Calculated properties

crystal	case	functional	remark	initial-state ΔBE(Ga 1s) vs. the Ga mean in the defect-free film [eV]	change in the atom's initial-state Ga 1s binding energy on introducing the defect [eV]
non-crystalline InGaZnO4 formed by cooling at 270 kelvin per picosecond	Ga atom (with a share of the trapped electrons; neighbours O at 1.90, 1.95 and 1.95 Å; nearest metal In at 2.92 Å; 1.5 Å from the defect) at an O vacancy (charge 0; the missing O was bonded to 1 In, 1 Ga and 2 Zn; nearest metals Ga at 1.5 Å, In at 1.9 Å, Zn at 2.2 Å, Zn at 2.5 Å and In at 3.5 Å)	r2SCAN meta-GGA	not checked against measurements; a learned potential made the glass; with the core hole its sign may differ	0.32	0.14